First-principles data

* V_Ga near the Si3N4/Al0.25Ga0.75N interface on the polar faces of Al0.25Ga0.75N, 3.2 Å into the Al0.25Ga0.75N from interface 1, the metal face, (0001), of Al0.25Ga0.75N against Si3N4, at a site bonded to 4 N: TASK (remark: one site in one model; a metastable level in HSE06; the defect moves or rebonds away from this site; includes a wider rearrangement of the stack; the same calculation in HSE06 missed its lab check) trap energy ET − EV for the +3/+2 transition, with respect to the Al0.25Ga0.75N valence band 0.63 eV